Simulation summary

| crystal | symmetry | system | theory | remark | result |
|---|---|---|---|---|---|
| (001) face of silicon (2×1 structure, rest of the surface covered with H) | - | band of the antisymmetric Ge-H stretch of GeH3 bonded to Ge (4 modes per cell) at the reacting site after the step Ge2H6(g) → GeH3* + GeH3* (at the two atoms of one dimer (bare Ge and bare Ge)), computational cell 2.4 nm² in area | r2SCAN+rVV10 | the product may have lower forms | harmonic wavenumber (intensity-weighted mean) 2142 cm-1; anharmonic wavenumber (Morse estimate) 2065 cm-1; harmonic wavenumber with D in place of H 1527 cm-1 |
| monoclinic HfO2 | P21/c | Nb on Hf's site next to interstitial N, charge +4, C1 symmetry, local vibrational mode: the highest of 2 | RPBE at r2SCAN's lattice | its lab check passed, but had no case like this | harmonic wavenumber 981 cm-1 |
| beta-Si3N4 | P63/m | C on Si's site next to interstitial H, charge +1, C1 symmetry, local vibrational mode: the 5th highest of 5, mostly of atoms other than the defect's H and C, in a phonon gap | r2SCAN | its lab check passed, but had no case like this | harmonic wavenumber 786 cm-1; harmonic wavenumber (D in place of the defect's H) 771 cm-1 |
| α-quartz SiO₂ | - | interstitial Na atom complexed with a N substitutional on O, charge +1, C1 symmetry, local vibrational mode: the highest of 2, an asymmetric Si-N-Si stretch, in a phonon gap | r2SCAN | its lab check passed, but had no case like this | harmonic wavenumber 1021 cm-1; harmonic wavenumber (¹⁵N in place of ¹⁴N at the defect's N) 1014 cm-1; harmonic wavenumber (¹⁸O in place of ¹⁶O at a nearby O) 1012 cm-1 |
| gaseous Sb(SH)⁺ | - | doublet, cation of: (sulfanyl)antimony | ωB97X-D3(BJ) | - | harmonic wavenumber (mode 1 of 3 in ascending order) 456 cm-1; harmonic wavenumber (mode 2 of 3 in ascending order) 714 cm-1; harmonic wavenumber (mode 3 of 3 in ascending order) 2688 cm-1 |
| 4H-SiC | P63mc | B on C's site next to Cl on C's site, 4H polytype, charge 0, C1 symmetry, local vibrational mode: the only one, mainly a stretch of Si-B | r2SCAN | may lie within the host's longitudinal optical band | harmonic wavenumber 981 cm-1; harmonic wavenumber (¹⁰B in place of ¹¹B at the defect's B) 1015 cm-1; harmonic wavenumber (³⁰Si in place of ²⁸Si at a Si 1.85 Å from the defect's B) 977 cm-1 |
| corundum (Al₂O₃) | - | interstitial H atom complexed with a N substitutional on O, charge 0, C1 symmetry, local vibrational mode: the highest of 3, mainly a stretch of N-H | HSE06 at r2SCAN's lattice | - | harmonic wavenumber 3417 cm-1 |
| MgO | Fm-3m | interstitial H, charge -1, Td symmetry, local vibrational mode: the only one, 3-fold degenerate | HSE06 at r2SCAN's lattice | - | harmonic wavenumber 1717 cm-1 |
| HfZrO4 | Pc | C on O's site next to interstitial H, polar orthorhombic phase, Hf and Zr in alternate (001) planes, charge -1, at a 4-fold site of O, C1 symmetry, local vibrational mode: the highest of 3, mainly a stretch of C-H | PBEsol at r2SCAN's lattice | - | harmonic wavenumber 2801 cm-1 |
| Ru(0001) with no preadsorbed species | - | band of the in-plane vibration of H bonded to three Ru (the lower in wavenumber of 2 such; one mode per cell) at the reacting site after the step N2H4 → NHNH2* + H* (N2H4 dissociates at a bond to H), computational cell 1.0 nm² in area | PBEsol | such values missed their lab check in r2SCAN+rVV10; the product may have lower forms | harmonic wavenumber 805 cm-1 |
| O1 Zn1 | - | interstitial H atom complexed with a vacant Zn site, charge -1, Cs symmetry, local vibrational mode: the highest of 5 found about its light atoms, mainly a stretch of O-H | HSE06 at r2SCAN's lattice | further local modes may be missing | harmonic wavenumber 3581 cm-1 |
| AlN(10-10) fully covered with Al–NH₂ and N–H groups (one adsorbate per top-layer Al or N) | - | band of the bend of NH bonded to Al and Hf (mixed with the symmetric N-C stretch of CH3 bonded to N; the higher in wavenumber of 2 such; one mode per cell) at the reacting site after the step N-H* + Hf(NMe2)4 → N-Hf(NMe2)3* + HNMe2, computational cell 0.9 nm² in area | r2SCAN+rVV10 | noisy force constants; the product may have lower forms | harmonic wavenumber 947 cm-1 |
| gaseous GaHFCl | - | name: chlorofluorohydridogallium | ωB97X-D3(BJ) | - | harmonic wavenumber (mode 1 of 6 in ascending order) 173 cm-1; harmonic wavenumber (mode 2 of 6 in ascending order) 446 cm-1; harmonic wavenumber (mode 3 of 6 in ascending order) 468 cm-1; harmonic wavenumber (mode 4 of 6 in ascending order) 601 cm-1; harmonic wavenumber (mode 5 of 6 in ascending order) 700 cm-1; harmonic wavenumber (mode 6 of 6 in ascending order) 2113 cm-1 |
| Ge(100)-2×1 saturated with one OH and one H per dimer (OH groups aligned on one side of the row) | - | band of the bend of GeH bonded to three Ge (the lower in wavenumber of 2 such; one mode per cell) at the reacting site after the step O-H* + Hf(NMe2)4 → O-Hf(NMe2)3* + HNMe2, computational cell 1.3 nm² in area | PBEsol | the product may have lower forms | harmonic wavenumber 506 cm-1 |
| gaseous GeI2⁺ | - | doublet, cation of: diiodogermylene | ωB97X-D3(BJ) | - | harmonic wavenumber (mode 1 of 3 in ascending order) 72 cm-1; harmonic wavenumber (mode 2 of 3 in ascending order) 239 cm-1; harmonic wavenumber (mode 3 of 3 in ascending order) 318 cm-1 |
| diamond (C) | - | interstitial H atom complexed with N at a substitutional site, charge 0, C3v symmetry, local vibrational mode: the highest of 2, mainly a stretch of C-H | PBEsol at r2SCAN's lattice | - | harmonic wavenumber 3263 cm-1 |